According to HISS, O vacancy with 2 added F atoms near the amorphous HfO2/amorphous InGaZnO4 interface (2.0 Å into the amorphous InGaZnO4 from interface 2) (remark: one site in one model; a metastable level in HSE06; the same calculation in HSE06 missed its lab check) has a (+1/0) charge transition level above the a-InGaZnO4 VBM of 2.20 eV.
According to HSE06, an O vacancy with added N near the interface of amorphous SiO2 on amorphous InGaZnO4 (model 2) (1.3 Å into the amorphous InGaZnO4 from interface 2) (remark: one site in one model; a metastable level; the glass itself may hold the carrier; the defect moves or rebonds away from this site; includes a wider rearrangement of the stack; this method missed its lab check) has a (+4/+3) charge transition level above the a-InGaZnO4 VBM of 1.84 eV and a (+2/+1) charge transition level above the a-InGaZnO4 VBM of 2.29 eV.
According to r2SCAN, N on O's site with added F near the interface of amorphous Al2O3 on amorphous InGaZnO4 (6.5 Å into the amorphous InGaZnO4 from interface 1) (remark: one site in one model; a metastable level in HSE06; the glass itself may hold the carrier; includes a wider rearrangement of the stack; an unsure charge correction; its depth differs with its charge; the same calculation in HSE06 missed its lab check) has a (+6/+5) charge transition level above the a-InGaZnO4 VBM of 1.37 eV.